crystal & space group & method & result \\
\hline
Ni2Zn3Zr2 & C2/m, #12 & r2SCAN & magnitude of e²qQ/h at the Ni site 15.3 MHz; Ni NQR frequency ν_NQR (highest line) 8.02 MHz \\
Ca2PaS6Sc & P21/c, #14 & r2SCAN & magnitude of e²qQ/h at the Sc site 5.15 MHz; Sc NQR frequency ν_NQR (highest line) 1.07 MHz; electric field gradient (EFG) Vzz at protactinium nuclei -9.51 ×10²¹ V/m²; EFG asymmetry (Pa) 0.49 \\
tilasite (AsCaFMgO4) & - & r2SCAN & magnitude of e²qQ/h at the Mg site 6.26 MHz; Mg NQR frequency ν_NQR (highest line) 1.77 MHz; electric field gradient (EFG) Vzz at arsenic nuclei 1.35 ×10²¹ V/m²; EFG asymmetry (As) 0.90; magnitude of e²qQ/h at the As site 10.2 MHz; As NQR frequency ν_NQR (highest line) 5.74 MHz \\
C11H16Cl2N2OPdS & P-1, #2 & r2SCAN+rVV10 & magnitude of e²qQ/h at the S site 26.7 MHz; S NQR frequency ν_NQR (highest line) 14.6 MHz \\